Sn₂HfSe₆ [R3̄], Te_Se center, substitution level 1/24; HSE06+D3(BJ); calculated largest Eg near the Fermi energy: 0.795 eV; calculated gap between the highest occupied and lowest unoccupied levels: 0.795 eV